Co-Cu compound CoCu2 (C2/m)
functional: LDA
theoretical band gap: 0.00 eV

wurtzite magnesium selenide (P63mc)
functional: MS2
theoretical band gap: 3.38 eV
lab value: MgSe (zinc blende, F-43m): band gap = 4.05 eV (300 K)

Al2TeSe4 (I4/m), under uniaxial strain of -3% in the [110] direction
functional: GW (G0W0 from HSE06)
theoretical band gap: 2.74 eV

GeSi3 (R3m), (0001) in-plane biaxial strain of +0.8%
functional: PBEsol
theoretical band gap: 0.40 eV